Computed values

- C on Hf's site near the interface of monoclinic HfO2(001) on amorphous SiO2, interface 2 + 0.4 Å into m-HfO$_2$, 7 oxygen neighbours: HSE (remark: one site in one model; a metastable level; includes a wider rearrangement of the stack; its depth differs with its charge; this method missed its lab check) defect level (-1/-2) measured from the valence band edge of monoclinic HfO$_2$ 3.56 eV, ε(-1/-2) below the conduction band minimum of monoclinic HfO$_2$ 2.12 eV, E$_t$ − E$_v$ (-1/-2), a-SiO$_2$ 4.17 eV, thermodynamic transition level (-1/-2), energy below the conduction band minimum of amorphous SiO$_2$ 3.30 eV